{"formula": "gaseous Sn(SiCl3)Cl3", "case": "name: trichloro(trichlorosilyl)tin", "xc": "G0W0@ωB97X-D3(BJ)//ωB97X-D3(BJ)", "binding energy of occupied level 1, counted from the highest, with levels of like energy grouped [eV]": 10.9}
{"formula": "gaseous InH2Me", "case": "name: dihydrido(methyl)indium", "xc": "G0W0@ωB97X-D3(BJ)//ωB97X-D3(BJ)", "binding energy of occupied level 1, counted from the highest, with levels of like energy grouped [eV]": 9.9}
{"formula": "gaseous SiCl2(OH)2", "case": "name: dichlorodihydroxysilane", "xc": "G0W0@ωB97X-D3(BJ)//ωB97X-D3(BJ)", "binding energy of occupied level 1, counted from the highest, with levels of like energy grouped [eV]": 11.9, "binding energy of occupied level 2, counted from the highest, with levels of like energy grouped [eV]": 12.2, "binding energy of occupied level 3, counted from the highest, with levels of like energy grouped [eV]": 12.5, "binding energy of occupied level 4, counted from the highest, with levels of like energy grouped [eV]": 12.9, "binding energy of occupied level 5, counted from the highest, with levels of like energy grouped [eV]": 13.0, "binding energy of occupied level 6, counted from the highest, with levels of like energy grouped [eV]": 13.6}
{"formula": "gaseous BH(NMe2)", "case": "name: (dimethylamido)hydridoboron", "xc": "G0W0@ωB97X-D3(BJ)//ωB97X-D3(BJ)", "remark": "not checked against measurements", "binding energy of occupied level 1, counted from the highest, with levels of like energy grouped [eV]": 7.8, "binding energy of occupied level 2, counted from the highest, with levels of like energy grouped [eV]": 10.1, "binding energy of occupied level 3, counted from the highest, with levels of like energy grouped [eV]": 13.1, "binding energy of occupied level 4, counted from the highest, with levels of like energy grouped [eV]": 13.4, "binding energy of occupied level 5, counted from the highest, with levels of like energy grouped [eV]": 13.7, "binding energy of occupied level 6, counted from the highest, with levels of like energy grouped [eV]": 14.4}
{"formula": "gaseous WH2Cl4", "case": "name: tetrachlorodihydridotungsten", "xc": "G0W0@ωB97X-D3(BJ)//ωB97X-D3(BJ)", "remark": "not checked against measurements", "binding energy of occupied level 1, counted from the highest, with levels of like energy grouped [eV]": 10.5, "binding energy of occupied level 2, counted from the highest, with levels of like energy grouped [eV]": 11.4, "binding energy of occupied level 3, counted from the highest, with levels of like energy grouped [eV]": 11.8, "binding energy of occupied level 4, counted from the highest, with levels of like energy grouped [eV]": 12.8, "binding energy of occupied level 5, counted from the highest, with levels of like energy grouped [eV]": 13.2, "binding energy of occupied level 6, counted from the highest, with levels of like energy grouped [eV]": 13.5}
{"formula": "gaseous CuCl(OH)", "case": "name: chloro(hydroxo)copper", "xc": "G0W0@ωB97X-D3(BJ)//ωB97X-D3(BJ)", "remark": "not checked against measurements", "binding energy of occupied level 1, counted from the highest, with levels of like energy grouped [eV]": 11.1, "binding energy of occupied level 2, counted from the highest, with levels of like energy grouped [eV]": 11.2, "binding energy of occupied level 3, counted from the highest, with levels of like energy grouped [eV]": 11.3, "binding energy of occupied level 4, counted from the highest, with levels of like energy grouped [eV]": 11.4, "binding energy of occupied level 5, counted from the highest, with levels of like energy grouped [eV]": 11.8, "binding energy of occupied level 6, counted from the highest, with levels of like energy grouped [eV]": 12.1}
{"formula": "gaseous GeH(OH)2", "case": "name: hydridodihydroxogermanium", "xc": "G0W0@ωB97X-D3(BJ)//ωB97X-D3(BJ)", "remark": "not checked against measurements", "binding energy of occupied level 1, counted from the highest, with levels of like energy grouped [eV]": 8.8, "binding energy of occupied level 2, counted from the highest, with levels of like energy grouped [eV]": 11.7, "binding energy of occupied level 3, counted from the highest, with levels of like energy grouped [eV]": 12.1, "binding energy of occupied level 4, counted from the highest, with levels of like energy grouped [eV]": 12.1, "binding energy of occupied level 5, counted from the highest, with levels of like energy grouped [eV]": 12.5, "binding energy of occupied level 6, counted from the highest, with levels of like energy grouped [eV]": 13.1}
{"formula": "gaseous Fe(acac)", "case": "name: (acetylacetonato)iron", "xc": "G0W0@ωB97X-D3(BJ)//ωB97X-D3(BJ)", "remark": "not checked against measurements; a ground state's spin is unsure", "binding energy of occupied level 1, counted from the highest, with levels of like energy grouped [eV]": 6.7, "binding energy of occupied level 2, counted from the highest, with levels of like energy grouped [eV]": 8.6, "binding energy of occupied level 3, counted from the highest, with levels of like energy grouped [eV]": 9.0, "binding energy of occupied level 4, counted from the highest, with levels of like energy grouped [eV]": 9.7, "binding energy of occupied level 5, counted from the highest, with levels of like energy grouped [eV]": 10.2, "binding energy of occupied level 6, counted from the highest, with levels of like energy grouped [eV]": 11.3}
{"formula": "gaseous GeMe2Br", "case": "name: bromodimethylgermanium", "xc": "G0W0@ωB97X-D3(BJ)//ωB97X-D3(BJ)", "remark": "not checked against measurements", "binding energy of occupied level 1, counted from the highest, with levels of like energy grouped [eV]": 8.1, "binding energy of occupied level 2, counted from the highest, with levels of like energy grouped [eV]": 10.2, "binding energy of occupied level 3, counted from the highest, with levels of like energy grouped [eV]": 10.5, "binding energy of occupied level 4, counted from the highest, with levels of like energy grouped [eV]": 10.8, "binding energy of occupied level 5, counted from the highest, with levels of like energy grouped [eV]": 11.4, "binding energy of occupied level 6, counted from the highest, with levels of like energy grouped [eV]": 11.5}
{"formula": "gaseous SnMe2F", "case": "name: fluorodimethyltin", "xc": "G0W0@ωB97X-D3(BJ)//ωB97X-D3(BJ)", "remark": "not checked against measurements", "binding energy of occupied level 1, counted from the highest, with levels of like energy grouped [eV]": 8.3, "binding energy of occupied level 2, counted from the highest, with levels of like energy grouped [eV]": 10.3, "binding energy of occupied level 3, counted from the highest, with levels of like energy grouped [eV]": 10.8, "binding energy of occupied level 4, counted from the highest, with levels of like energy grouped [eV]": 12.6, "binding energy of occupied level 5, counted from the highest, with levels of like energy grouped [eV]": 13.0, "binding energy of occupied level 6, counted from the highest, with levels of like energy grouped [eV]": 13.3}
{"formula": "gaseous n-C3F7I", "case": "name: heptafluoro-1-iodopropane", "xc": "G0W0@ωB97X-D3(BJ)//ωB97X-D3(BJ)", "binding energy of occupied level 1, counted from the highest, with levels of like energy grouped [eV]": 10.7, "binding energy of occupied level 2, counted from the highest, with levels of like energy grouped [eV]": 12.6, "binding energy of occupied level 3, counted from the highest, with levels of like energy grouped [eV]": 14.5, "binding energy of occupied level 4, counted from the highest, with levels of like energy grouped [eV]": 15.6, "binding energy of occupied level 5, counted from the highest, with levels of like energy grouped [eV]": 16.0, "binding energy of occupied level 6, counted from the highest, with levels of like energy grouped [eV]": 16.5}
{"formula": "gaseous TeO2Cl", "case": "name: chlorodioxotellurium", "xc": "G0W0@ωB97X-D3(BJ)//ωB97X-D3(BJ)", "remark": "not checked against measurements", "binding energy of occupied level 1, counted from the highest, with levels of like energy grouped [eV]": 10.9, "binding energy of occupied level 2, counted from the highest, with levels of like energy grouped [eV]": 11.4, "binding energy of occupied level 3, counted from the highest, with levels of like energy grouped [eV]": 12.2, "binding energy of occupied level 4, counted from the highest, with levels of like energy grouped [eV]": 12.4, "binding energy of occupied level 5, counted from the highest, with levels of like energy grouped [eV]": 12.6, "binding energy of occupied level 6, counted from the highest, with levels of like energy grouped [eV]": 12.8}